Computed values

Compound; Case; Theory; Remark; BE(Ti 2p3/2) relative to the Fermi edge with single-line experimental calibration [eV]
clean TiN(100) slab; "surface Ti atom (bonded to 5 N, and to Cl and Ti of the adsorbate; level with the adsorbate-free surface's top heavy atom) beside the adsorbed product of the step TiCl4 → TiCl3* + Cl*, coverage = 0.86/nm2"; r2SCAN ΔSCF on r2SCAN+rVV10 geometries; "its lab check passed, but had no case like this; not fully relaxed in its magnetic state; its calibration, in a metal, may not carry over; the product may have lower forms"; 454.63